α-cristobalite SiO2(101) with a single-silanol density of 4.9 nm⁻², band of the Si-O stretch of OH bonded to Hf and Si (one mode per cell) at the reacting site after the step Hf-O-H* + InMe3 → Hf-O-InMe2* + CH4 (earlier: HfCl4 binds at O-H and loses Cl as HCl, then H2O replaces the grafted group's Cl with OH, releasing HCl (three times)), 1.6 nm² cell; PBEsol (remark: the product may have lower forms); mean length of the stretching bonds: 1.672 Å
amorphous In-Zn oxide (In:Zn = 1:2), Zn atom (neighbours O at 1.93, 2.00 and 2.11 Å; H at 1.59 Å; nearest metal Zn at 2.68 Å; 1.59 Å from the defect) at interstitial H (charge -1; as H on metal; nearest metals Zn at 1.6 Å, Zn at 1.9 Å, In at 2.2 Å, Zn at 3.0 Å and In at 3.4 Å); r²SCAN (remark: not checked against measurements; a learned potential made the glass; usually not the lowest form at this charge; without the cell's charged background, about 0.2 eV higher per unit of positive charge; with the core hole its sign may differ); initial-state Zn 1s binding-energy shift (relative to its element's mean in the defect-free film): 0.89 eV; initial-state Zn 1s binding-energy shift (relative to the same atom without the defect): 0.65 eV
amorphous mixed oxide of indium, gallium and zinc in the atomic proportions 3:2:1, O atom (bonded to 2 In, 1 Ga and 1 Zn; to 1 In, 1 Ga and 2 Zn without the defect; 3.52 Å from the defect) at interstitial H (charge -1; as a hydroxyl; nearest metals Ga at 2.4 Å, In at 2.8 Å, Zn at 2.9 Å, Zn at 3.0 Å and Ga at 3.6 Å); LAK on r²SCAN geometries (remark: such values missed their lab check; a learned potential made the glass; it may ionize in a larger cell; metals trap two of the electrons, and in HSE06 such forms are almost never as stable as charge +1; includes a lasting rearrangement of the glass); quadrupole coupling C_Q of ¹⁷O: -0.99 MHz
the reaction CNH2* → CNH* + H* on Pt(111); rev-vdW-DF2 (remark: this method missed its lab check); activation barrier from the adsorbed reactant: 1.43 eV